crystal & symmetry & method & mean distance from the Te site to its 3 nearest neighbours [Å] \\
\hline
PdGeTe₄ & P2/m, monoclinic & r²SCAN+rVV10 & 2.759 \\